SevenNet-l3i5 (machine-learned potential) run on CrBO4 (I-4, #82) finished: shear modulus (Hill average) = 11.52 GPa, Young's modulus (Hill average) = 30.35 GPa, elastic constant C11 = 57.15 GPa, elastic constant C12 = -7.21 GPa, elastic constant C13 = 22.43 GPa, elastic constant C33 = 85.89 GPa
r²SCAN run on Sn4Si9C (Cm, #8) finished: shear modulus (Hill average) = 46.06 GPa, Young's modulus (Hill average) = 115.2 GPa, Poisson's ratio (Hill average) = 0.250, longitudinal speed of sound in a polycrystal = 5.852 km/s, transverse speed of sound in a polycrystal = 3.378 km/s, elastic Debye temperature = 400.1 K